DFT results

At the HSE06 on r2SCAN+rVV10 geometries level, a free-standing (110) film of 8 cation layers cut from polar orthorhombic (Pca21) HfO2 (polar axis c, with 3 × (O replaced by NH) on each face per 36 Å² cell) (remark: this method missed its lab check; sensitive to the arrangement of H; the k-mesh can miss a band edge) shows an ionisation energy (from the bulk band edge, mean of both faces) of 6.87 eV.
At the r2SCAN+rVV10 level, a slab model of the tetragonal Hf0.5Zr0.5O2 (112) surface (P42/nmc, free-standing, 8 cation layers) (indices based on a 3.6 × 3.6 × 5.2 Å unit cell, alternating Hf/Zr layers, 3 extra O (peroxo) per 37 Å² on each side) (remark: the same calculation in HSE06 missed its lab check; it may have no barrier to the lower form; only metastable; the k-mesh can miss a band edge) shows an ionisation energy (from the bulk band edge, face with the higher vacuum level) of 8.86 eV and an ionisation energy (from the bulk band edge, face with the lower vacuum level) of 8.61 eV.
At the r2SCAN+rVV10 level, a substrate-free ZrO2 film with a thickness of 8 cation layers, cut parallel to the (101) plane of the polar Pca21 crystal (polar axis along c, 3 H2O adsorbed on each surface and 1 H⁺ transferred from the positive to the negative surface per 37 Å² cell) (remark: the same calculation in HSE06 missed its lab check; sensitive to the arrangement of H; the k-mesh can miss a band edge) shows an ionisation energy (from the bulk band edge, polarization's positive face) of 5.47 eV and an ionisation energy (from the bulk band edge, polarization's negative face) of 5.72 eV.
At the one-shot HSE06 on r2SCAN+rVV10 orbitals and geometries level, a free-standing (100) film of 6 cation layers cut from polar orthorhombic (Pca21) Hf0.5Zr0.5O2 (polar axis c, Hf and Zr in alternate planes, 1×2 cell, bare, doped with 2 Gd for Hf and 1 O vacancy per 51 Å² cell, dopants in the second cation layer at the face with the lower vacuum level before doping) (remark: not checked against measurements; the doped film is only metastable; the k-mesh can miss a band edge; 4f levels left out) shows an ionisation energy (face with the higher vacuum level before doping) of 8.36 eV, an ionisation energy (face with the lower vacuum level before doping) of 7.77 eV, an electron affinity (face with the higher vacuum level before doping) of 3.46 eV, an electron affinity (face with the lower vacuum level before doping) of 2.88 eV and a calculated band gap (counting any surface states) of 4.89 eV.
At the r2SCAN+rVV10 level, a freestanding (111)-oriented brookite (Pbca) TiO2 film 2 cation layers thick (indexing cell: 9.2 × 5.4 × 5.1 Å, adsorbates: none) (remark: not checked against measurements; the k-mesh can miss a band edge) shows an ionisation energy (face with the higher vacuum level) of 7.77 eV, an ionisation energy (face with the lower vacuum level) of 7.66 eV, an electron affinity (face with the higher vacuum level) of 4.64 eV, an electron affinity (face with the lower vacuum level) of 4.53 eV and a calculated band gap (counting any surface states) of 3.13 eV.